Computed values

cubic ordered Mg$_{0.25}$Zn$_{0.75}$Se in Pm-3m
functional: GGA-PBE
lowest zone-center optical phonon frequency (negative if imaginary): 57.41 cm-1

cubic AlCuAuNi in F-43m
functional: PET-OMat-S (machine-learned potential)
lowest zone-center optical phonon frequency (negative if imaginary): 127.5 cm-1

orthorhombic HfSi$_3$O$_8$ in Cmmm
functional: RPBE
lowest zone-center optical phonon frequency (negative if imaginary): 70.14 cm-1

hexagonal Ca$_4$RbAsO$_3$ in P-6m2, +1.6% uniaxial strain along [0001], other dimensions held
functional: GGA-PBE
lowest zone-center optical phonon frequency (negative if imaginary): -29.85 cm-1
mean electronic dielectric constant ε$_∞$: 4.374
zero-frequency electronic refractive index (directional average): 2.091

rhombohedral ordered Ge$_{1.5}$Si$_{1.5}$N$_4$ in R3
functional: PET-OMAD-S (machine-learned potential)
lowest zone-center optical phonon frequency (negative if imaginary): 165.2 cm-1

hexagonal NbNaS$_2$ in P6$_3$/mmc, +3% biaxial strain in the (10-10) plane
functional: r²SCAN
lowest zone-center optical phonon frequency (negative if imaginary): 46.81 cm-1

zircon-type BNbO$_4$
functional: r²SCAN+D3(BJ)
lowest zone-center optical phonon frequency (negative if imaginary): 145.3 cm-1
mean electronic dielectric constant ε$_∞$: 5.451
zero-frequency electronic refractive index (directional average): 2.335
birefringence Δn (n$_e$ − n$_o$): -0.016

ZnTe in P63mc
functional: PET-MAD-S 1.6 (machine-learned potential)
lowest zone-center optical phonon frequency (negative if imaginary): 34.40 cm-1

Mg5SSe2Te2 in Imm2
functional: PET-OMAD-S+D3(BJ) (machine-learned potential)
lowest zone-center optical phonon frequency (negative if imaginary): 31.57 cm-1

tetragonal BiCa$_4$As in I4mm, at 2 GPa
functional: GGA-PBE
lowest zone-center optical phonon frequency (negative if imaginary): 70.49 cm-1

GeNb3C3Sn in Pm
functional: PET-MAD-S 1.6 (machine-learned potential)
lowest zone-center optical phonon frequency (negative if imaginary): 48.92 cm-1

rhombohedral PtCo$_3$Si$_4$ in R3
functional: MACE-MPA-0 (machine-learned potential)
lowest zone-center optical phonon frequency (negative if imaginary): 102.4 cm-1

Sb$_2$Se$_2$Te, 2D sheet, +3% biaxial strain in its plane
functional: GGA-PBE
lowest zone-center optical phonon frequency (negative if imaginary): 39.30 cm-1

ScTlSe2 in R-3m, -3.6% uniaxial strain along [0001], other dimensions held
functional: GGA-PBE
lowest zone-center optical phonon frequency (negative if imaginary): 52.06 cm-1

trigonal ordered Mg$_{0.5}$Zn$_{0.5}$O in P3m1, -2% biaxial strain in the (10-10) plane
functional: GGA-PBE
lowest zone-center optical phonon frequency (negative if imaginary): 126.2 cm-1
mean electronic dielectric constant ε$_∞$: 3.752
zero-frequency electronic refractive index (directional average): 1.937

CuPt-ordered InP$_{0.5}$As$_{0.5}$, +2% biaxial strain in the (0001) plane
functional: MACE-MPA-0 (machine-learned potential)
lowest zone-center optical phonon frequency (negative if imaginary): 53.08 cm-1